First-principles data

HSEsol gives TiRu3Al2 (P4/mmm) a density of states within about 0.4 eV of the Fermi level of 0.435 states/eV per atom.

HSE06 gives the (100) surface plane of La2Y2Ge2O (No. 139) (11.3 Å film) a calculated band gap of 0.0 eV.

r²SCAN+D3(BJ) gives the (100) surface plane of Cd2STe (No. 31) (6.5 Å film) a calculated smallest direct gap of 2.042 eV.

PBEsol predicts that arsenic substituting for sulfur (site 2 of 2) in Ag2In2S3Te (No. 5) (1 in 12) has a substitution energy of 1.5 eV.

MACE-MPA-0 (machine-learned potential) gives Nb5Mn (No. 123) (remark: without LO-TO splitting) a highest zone-center phonon frequency of 246 cm-1.

LDA gives a neutral missing thallium atom in Rb2KTlI4 (No. 10) (32-atom cell) a net spin moment of the cell of 0.992 μB and a largest spin moment on one atom of 0.091 μB.

MEAM (force field) gives Cr2Mn (No. 164) a volume of 12 Å³/atom.

evGW0@r²SCAN gives palladium substituting for aluminum in yttrium orthoaluminate (YAlO3) (No. 62) (25% Pd) a calculated gap between filled and empty levels of 3.033 eV.

HSE06 gives a neutral missing titanium atom (site 8 of 8) in Ti2PtNiGe2 (No. 6) (48-atom cell, from the pure elements) (remark: doubtful: it includes the strain energy of another functional's geometry) a formation energy of 5.3 eV.

r²SCAN predicts that C substituting for O in IrO2 (P42/mnm) (3.12% C) has a lattice constant a of 4.497 Å, a lattice constant c of 3.162 Å, a mean distance from the doped site to its 3 nearest neighbours of 1.917 Å and a change in volume per atom of 0.409 %.

SevenNet-0 (machine-learned potential) predicts that Ti7Fe6 (No. 166) has an elastic constant C44 of 22.40 GPa, a highest zone-centre vibration of the computed cell of 293.4 cm⁻¹, a Poisson's ratio (Hill average) of 0.377, a longitudinal speed of sound in a polycrystal of 5.073 km/s, a transverse speed of sound in a polycrystal of 2.256 km/s and an elastic Debye temperature of 319.1 K.

r²SCAN gives Sc4NiPt3Se14 (No. 166) a volume of 22 Å³/atom.